- SrCa2Zn (space group P4/mmm): PET-OMat-S (machine-learned potential) (remark: without LO-TO splitting) maximum zone-center phonon frequency (no LO-TO splitting) 158 cm⁻¹
- Nb2Ag (space group Fmmm), on the lattice of Nb2Cu: HSE06 hybrid DFT (remark: without LO-TO splitting) maximum zone-center phonon frequency (no LO-TO splitting) 276 cm⁻¹
- orthorhombic BaCaBeSb2 (space group Cmc2_1), -0.8% (100) biaxial strain: r2SCAN meta-GGA (remark: without LO-TO splitting) maximum zone-center phonon frequency (no LO-TO splitting) 365 cm⁻¹
- tetragonal NbAl2Mn3 (space group P4/mmm): HSE06 hybrid DFT (remark: without LO-TO splitting) maximum zone-center phonon frequency (no LO-TO splitting) 274 cm⁻¹